DFT results

lone tungsten adatom on a pseudomorphic Rh monolayer film on Cu(111) by transition-state theory on PBEsol (remark: not checked against measurements; the added element's arrangement is assumed; the prefactor is assumed, and may be tenfold off) => rate constant k_ex(25 °C) per path for exchange with a surface atom 0.0097 s⁻¹, rate constant k_ex(100 °C) per path for exchange with a surface atom 11 s⁻¹, rate constant k_ex(250 °C) per path for exchange with a surface atom 40000 s⁻¹, rate constant k_ex(400 °C) per path for exchange with a surface atom 3.9e+06 s⁻¹
one adsorbed Ni atom on an Au(111) substrate by transition-state theory on r2SCAN+rVV10 (remark: this method missed its lab check on barriers; the prefactor is assumed, and may be tenfold off) => rate constant k_ex(25 °C) per path for exchange with a surface atom 8.8 s⁻¹, rate constant k_ex(100 °C) per path for exchange with a surface atom 1800 s⁻¹, rate constant k_ex(250 °C) per path for exchange with a surface atom 820000 s⁻¹, rate constant k_ex(400 °C) per path for exchange with a surface atom 2.4e+07 s⁻¹